First-principles data

Crystal & Symmetry & System & Method & Remark & Result \\
\hline
TaRhCoPt & Pmmm & +0.5% axial strain in the [001] direction & LDA & - & density of states within about 0.2 eV of the Fermi level 0.739 states/eV per atom; mean Fermi velocity 2.896 10⁵ m/s; spin polarisation near the Fermi level -1.27 %; largest spin moment on one atom 0.208 μB; energy relative to the unstrained cell 0.293 meV/atom; uniaxial stress, positive in tension 1.569 GPa \\
Cu$_3$GaS$_6$ & Cmmm & - & r²SCAN & doubtful: it relaxed to a cell whose proportions differ from the given one's by over 8% & energy of formation -0.1 eV/atom \\